ordered LiCl₀.₅Br₀.₅ (space group Pmc2₁) | PBE+D3 (remark: doubtful: it includes the strain energy of another functional's geometry) | formation energy from the elements -2.15 eV atom⁻¹
MgHg₂Se₃ (space group C2) | MACE-MPA-0 (machine-learned potential) (remark: doubtful: it relaxed to a cell whose proportions differ from the given one's by over 8%) | formation energy from the elements -0.50 eV atom⁻¹
Ta₆SnSb (space group F4₁32), m/n superlattice, m = 2, n = 2 | PET-OMAD-S (machine-learned potential) | formation energy from the elements -0.12 eV atom⁻¹
TiTaWVC₂ (space group Pm), m/n superlattice, m = 2, n = 2 | PET-MAD-S 1.6 (machine-learned potential) | formation energy from the elements -0.57 eV atom⁻¹
CsRbCu2S4 (space group C2/m), 2 + 2 superlattice | DFT (PBEsol) | formation energy from the elements -0.58 eV atom⁻¹
Al₂CO (space group R3m) | DFT (PBEsol) | formation energy from the elements -1.08 eV atom⁻¹
Ti₂V₂Si₃Pd (space group Pmmm) | PET-OMAD-S (machine-learned potential) (remark: doubtful: it relaxed to a cell whose proportions differ from the given one's by over 8%) | formation energy from the elements -0.55 eV atom⁻¹
WVS₂Te₂ (space group P3m1) | PBE+D3(BJ) | formation energy from the elements -0.56 eV atom⁻¹
ordered KBr₀.₅I₀.₅ (space group C2/m) | PET-OMAD-S+D3(BJ) (machine-learned potential) | formation energy from the elements -1.87 eV atom⁻¹
Co₂Pd₂GeSi₃ (space group Pm) | DFT-LDA | formation energy from the elements -0.59 eV atom⁻¹
Ta2Nb2CN2 (space group I-4m2), 1 + 1 superlattice | PET-OMat-S (machine-learned potential) | formation energy from the elements -0.83 eV atom⁻¹
ordered Hf₀.₅Ti₀.₅N (space group C2/m) | MACE-MPA-0 (machine-learned potential) | formation energy from the elements -1.79 eV atom⁻¹
Ti2Ta2Si3Ge (space group Pm) | PET-MAD-S 1.6 (machine-learned potential) | formation energy from the elements -0.38 eV atom⁻¹
MoSTe (space group R3m) | PET-OMat-S+D3(BJ) (machine-learned potential) | formation energy from the elements -0.60 eV atom⁻¹
Ti₂AlSb (space group Pmmm) | DFT (PBEsol) (remark: doubtful: it includes the strain energy of another functional's geometry) | formation energy from the elements -0.34 eV atom⁻¹
SnSe₂, two-dimensional structure | r2SCAN meta-GGA (remark: doubtful: it includes the strain energy of another functional's geometry) | formation energy from the elements -0.41 eV atom⁻¹